Computed values

r²SCAN gives LiLaF4 (I41/a, #88) a shear modulus of 26 GPa and a Young's modulus of 69 GPa. r²SCAN gives Lu5Re2C7 (Cmmm, #65) a shear modulus of 111.2 GPa and a Young's modulus of 276 GPa. r2SCAN+rVV10 predicts that Li3Be2I7 (C2, #5) has a shear modulus of 7.4 GPa and a Young's modulus of 19.1 GPa. r²SCAN gives NaAgRh2O4 (P2/m, #10) a shear modulus of 41 GPa and a Young's modulus of 114 GPa. r²SCAN gives calcium iodate (P21, #4) a shear modulus of 15.1 GPa and a Young's modulus of 36.9 GPa. r²SCAN gives (H3O)LiSO4 (R3, #146) a shear modulus of 9.8 GPa and a Young's modulus of 26 GPa.